| Crystal | Case | Method | Remark | Hf 4f7/2 binding energy (referenced to the vacuum level of the adsorbate-free surface, calibrated to one measured line) [eV] |
|---|---|---|---|---|
| hydroxylated m-HfO₂(1̄11) slab with 2.3 singly coordinated and 2.3 bridge-bonded OH groups per nm² of surface | surface Hf atom (bonded to 7 O, and to O of the adsorbate; 1.8 Å below the adsorbate-free surface's top heavy atom) beside adsorbed atomic O, adsorption density 0.76 nm⁻² | HSE06 ΔSCF on r2SCAN+rVV10 geometries | its lab check passed, but had no case like this; its calibration, in a metal, may not carry over; less sure for a transition metal in a compound | 21.47 |